DFT results

Bi at the Mo(110)/TiN(111) coincidence interface with N-terminated TiN, most stable site, solute coverage 1 atom per 0.98 nm², 14:13 coincidence cell, 0.8° rotation, TiN strained 0.2% and -2.7% by r2SCAN (remark: an idealized interface, with no sites tried inside the TiN) => solute-to-nearest-Mo distance for the Bi solute 2.75 Å, solute-to-nearest-N distance for the Bi solute 3.75 Å, Bi solute charge from Bader analysis -0.40 e, bismuth solute atomic volume from Voronoi analysis 17.7 Å³